clean Cu(111) surface, reaction Hf(OtBu)4 → Hf(OtBu)3* + OtBu* (Hf(OtBu)4 = tetrakis(tert-butoxo)hafnium) at a full inhibitor layer of acetylacetone (enol) (bound by Hacac → C5H7O2* + ½ H2; 2.7 per nm²), less one molecule per cell,, supercell area of 1.48 nm²
functional: r2SCAN+rVV10
remark: an unconfirmed saddle; the inhibitors move aside, over an unknown barrier
TS bond length of the reacting Hf–O pair: 3.20 angstrom
TS bond length of the reacting Hf–Cu pair: 4.73 angstrom
TS bond length of the reacting O–Cu pair: 3.39 angstrom